DFT results

| formula | symmetry | case | theory | remark | result |
|---|---|---|---|---|---|
| Im-3m K(100) on P21/c Ba2Bi2O5(011) | - | - | r²SCAN+rVV10 with HSE06 band edges | this method failed a lab check: a barrier's change between two metals on one substrate | Ec − EF at the interface -0.0493 eV; EF − Ev at the interface 2.78 eV |
| GaAs (110) on a Si (100) substrate, coincidence cell 4 | - | - | r²SCAN+rVV10 | - | work of separation 1.63 J/m²; shortest film–substrate distance 2.38 angstrom; dipole potential step across the interface -0.264 eV |
| Ag (100) on a SrZnO₂ (100) substrate, coincidence cell 4 | - | - | r²SCAN+rVV10 | this method failed a lab check: work of separation | work of separation 0.702 J/m² |
| Ga₀.₈₁₂₅In₀.₁₈₇₅Sb/Al₀.₆₂₅In₀.₃₇₅Sb heterostructure (substrate: In₀.₂₅Al₀.₇₅Sb(001)) | - | - | HSE06 with spin–orbit coupling | - | CBO (Al0.625In0.375Sb − Ga0.8125In0.1875Sb) 0.722 eV; VBO (Ga0.8125In0.1875Sb − Al0.625In0.375Sb) 0.295 eV; computed Eg(In₀.₁₈₇₅Ga₀.₈₁₂₅Sb) 0.232 eV; computed Eg(In₀.₃₇₅Al₀.₆₂₅Sb) 1.25 eV |
| Hf₅Si₃ contact on SiGe (110) | - | - | DFT (r2SCAN) | - | interfacial energy per unit area (γ_int) 0.826 J/m² |
| Ca₄P₂O (001) on a Ge (100) substrate | - | - | r²SCAN+rVV10 | - | work of separation 1.04 J/m²; shortest film–substrate distance 2.44 angstrom; dipole potential step across the interface -1.87 eV |
| YSi contact on Si (100) | - | - | DFT (r2SCAN) | - | interfacial energy per unit area (γ_int) 0.922 J/m² |
| Co₆GaSn | P4/mmm | - | DFT (r2SCAN) | - | largest atomic magnetic moment 2.15 μB; magnetic polarization J 1.149 T; spin polarization ratio at the Fermi energy (absolute value) 49 %; lowest energy among non-FM spin configurations, referenced to FM 72 meV per magnetic atom |
| Mg₂B | P-3m1 | - | DFT (r2SCAN) | - | r2SCAN-calculated adhesion work W_adh at the interface with MgO(001) 0.28 J/m² |
| Li₃NbO₄ (110) on a trigonal SiO₂ (10-11) substrate, coincidence cell 2 | - | - | r²SCAN+rVV10 | - | shortest film–substrate distance 1.62 angstrom |
| W(110) on TiN(110) (rock salt structure) | - | - | r²SCAN+rVV10 | - | work of separation 3.93 J/m²; W_adh (upper limit 2 × metal surface energy) 3.93 J/m²; contact angle 89.7 degrees; metal–substrate distance 1.79 angstrom |
| a-SiO₂/a-HfO₂ (oxide layer: 75% Ti + 25% Ra) | - | - | DFT (r2SCAN) | a learned potential made the glass | ΔVth -0.481 V; added thickness 2.78 angstrom; energy difference ΔE per cation relative to the parent oxide crystal -0.500 eV |
| MgTiO₃ (01-12) on a KPrO₂ (10-14) substrate | - | - | r²SCAN+rVV10 | - | work of separation 2.00 J/m²; shortest film–substrate distance 1.97 angstrom; dipole potential step across the interface 2.50 eV |
| YTaN₂(112) surface | Pnma | - | DFT (r2SCAN) | - | γ_surf 1.69 J/m² |
| Re (10-10)/Pr₂O₂Te (103) stack | - | - | r²SCAN+rVV10 with HSE06 band edges | this method failed a lab check: a barrier's change between two metals on one substrate; 4f levels left out | Ec − EF at the interface 0.881 eV; EF − Ev at the interface 1.37 eV |
| Na (110) on a CaB₂O₄ (001) substrate | - | - | r²SCAN+rVV10 | this method failed a lab check: work of separation | work of separation 0.259 J/m² |
| MgSe (100) on a Bi₂Te₃ (0001) substrate | - | - | r²SCAN+rVV10 | - | work of separation 0.316 J/m²; shortest film–substrate distance 3.32 angstrom; dipole potential step across the interface 0.0514 eV |
| NaBr (100) on a MgAl₂C₂ (0001) substrate | - | - | r²SCAN+rVV10 | - | work of separation 0.292 J/m²; shortest film–substrate distance 3.10 angstrom; dipole potential step across the interface -0.126 eV |
| Lu₂Sn₂O₇ (110) on a Ge (110) substrate | - | - | r²SCAN+rVV10 | - | work of separation 1.20 J/m²; shortest film–substrate distance 1.83 angstrom; dipole potential step across the interface -0.761 eV |
| LiB₃O₅ (100) with a trigonal SiO₂ (10-10) overlayer | - | - | r²SCAN+rVV10 with HSE06 band edges | - | VBO (SiO₂ − LiB₃O₅) -0.556 eV; CBO (SiO₂ − LiB₃O₅) -1.11 eV |
| ScF₃ (110) on a MoSe₂ (0001) substrate | - | - | r²SCAN+rVV10 | - | work of separation 0.120 J/m²; shortest film–substrate distance 3.20 angstrom; dipole potential step across the interface -0.0488 eV |
| CoAl contact on ZnSe (110) | - | - | DFT (r2SCAN) | - | interfacial energy per unit area (γ_int) 1.30 J/m² |
| TiAl contact on InGaP₂ (110) | - | - | DFT (r2SCAN) | - | interfacial energy per unit area (γ_int) -0.399 J/m² |
| SrAl₄O₇ (100) on a CsCl (100) substrate | - | - | r²SCAN+rVV10 | - | work of separation 0.563 J/m²; shortest film–substrate distance 2.50 angstrom; dipole potential step across the interface 1.67 eV |
| BaHfN₂ (001) on a KMgF₃ (110) substrate, coincidence cell 3 | - | - | r²SCAN+rVV10 | - | work of separation 0.384 J/m²; shortest film–substrate distance 2.69 angstrom; dipole potential step across the interface -0.588 eV |
| SrGeO₃ (10-1) with an YCuS₂ (100) overlayer | - | - | r²SCAN+rVV10 with HSE06 band edges | - | VBO (YCuS₂ − SrGeO₃) 3.03 eV; CBO (YCuS₂ − SrGeO₃) 0.411 eV |
| Cmcm HfGe2(010) on C2/c BiVO4(010) | - | - | r²SCAN+rVV10 with HSE06 band edges | this method failed a lab check: a barrier's change between two metals on one substrate | Ec − EF at the interface 0.258 eV; EF − Ev at the interface 2.88 eV |
| Cu₂HgSiTe₄ (001) with a cubic CsPbBr₃ (100) overlayer | - | - | r²SCAN+rVV10 with HSE06 band edges | - | VBO (CsPbBr₃ − Cu₂HgSiTe₄) -0.238 eV; CBO (CsPbBr₃ − Cu₂HgSiTe₄) 0.0910 eV |
| CdSnP₂ chalcopyrite | - | carriers: holes | hybrid DFT (HSE06) | - | smallest principal hole effective mass (HSE06) 0.34 m_e; mh* in the heaviest direction (HSE06) 0.52 m_e; assured hole density-of-states effective mass (HSE06) 0.44 m_e; HSE06 hole complexity factor 1.0; assured hole complexity factor calculated with the HSE06 hybrid functional 1.0; minimum same-k energy spacing between the topmost valence band and the next near the valence band maximum in HSE06 0.06 eV |
| single-layer Bi₂Te₃ supported on W (110) | - | - | r²SCAN+rVV10 | the sheet didn't stay whole | work of separation without relaxation 4.15 J/m²; interlayer spacing at the contact 2.15 angstrom; work function Φ of the contact 5.00 eV; vacuum level change (sheet-covered minus bare surface) 0.00234 eV |
| Cu(001) on PbF2(110) (fluorite structure) | - | - | r²SCAN+rVV10 with HSE06 band edges | - | Ec − EF at the interface 2.38 eV |
| amorphous Al₀.₅Zr₀.₅O₁.₀₇N₀.₄₆ on top of GaN | - | - | DFT (r2SCAN) | a learned potential made the glass | mass density of the insulator 4.34 g cm⁻³; high-frequency dielectric constant of the insulator 4.42 |